r2SCAN+rVV10 gives Zr(NEtMe)4 adsorbed on bare hexagonal La2O3(0001) (coverage 0.83 per nm², intact) a length of the shortest adsorbate-to-surface N-La bond of 2.83 angstrom, a length of the shortest adsorbate-to-surface Zr-O bond of 2.13 angstrom, a largest Δd(Zr-N) on adsorption of 0.101 angstrom, a largest Δd(C-N) on adsorption of 0.015 angstrom and a largest Δd(C-H) on adsorption of 0.010 angstrom.